According to r²SCAN+rVV10, a Sn monomer on Ir(111) has a shortest distance to an Ir atom at the transition state of the lowest-barrier hop of 2.62 Å, a height above the topmost atom of the clean surface at the saddle point of the lowest-barrier hop of 2.24 Å, a net atomic charge from Bader analysis at the saddle of the easiest hop of 0.68 e and an absolute Hirshfeld spin moment of the adatom at the saddle point of the easiest hop of 0.00 μB.